Calculated properties

r²SCAN+rVV10 gives the reaction O-H* + AlMe3 → O-AlMe2* + CH4 (first ligand exchange) on hydroxylated rutile SnO₂ (110) surface with terminal and bridging OH densities of 4.7 and 4.7 nm⁻² respectively (1.29 nm² supercell) (remark: other bonds change too; sensitive to the slab's thickness) a Bader charge of the reacting H atom at the transition state of 0.52 e, a Bader charge of the reacting Al atom at the transition state of 2.43 e and a Bader charge of the reacting C atom at the transition state of -0.67 e. r²SCAN+rVV10 gives the etch step (*C)2(*CH)CH + H(g) → (*C)(*CH)CH2 + *C• (H• breaking the C-C back bond) on diamond(100)-(2×1), with one H on each dimer atom (1.01 nm² cell) a Bader charge of the reacting H atom at the transition state of -0.06 e. r²SCAN+rVV10 gives the reaction O-H* + Ti(OMe)4 → O-Ti(OMe)3* + MeOH (first ligand exchange) on hydroxylated α-Al₂O₃(0001) surface bearing 15.3 bridging OH per nm² (cell area 1.37 nm²) (remark: charges from the smooth valence density) a Bader charge of the reacting H atom at the transition state of 0.65 e and a Bader charge of the reacting Ti atom at the transition state of 2.28 e. r²SCAN+rVV10 predicts that the reaction O-H* + O-Ga(OH)2* → (O)2Ga(OH)* + H2O (condensation; following O-H* + GaMe3 → O-GaMe2* + CH4 and then O-GaMe2* + H2O → O-GaMe(OH)* + CH4 and then O-GaMe(OH)* + H2O → O-Ga(OH)2* + CH4; the grafted Ga is bonded to one O and one OH of the surface) on monoclinic HfO₂(1̄11) with hydroxyl coverages of 2.3 OH/nm² (terminal) and 2.3 OH/nm² (bridging) (1.31 nm² supercell) has a Bader charge of the reacting H atom at the transition state of 0.62 e and a Bader charge of the reacting Ga atom at the transition state of 1.93 e.